Computed values

[vdW-DF-cx] AgGa6Sn (No. 123), gold atom occupying a silver lattice site (Au_{Ag}), substitution level 1/4: average DOS within approximately ±0.4 eV of the Fermi level = 0.366 states/eV per atom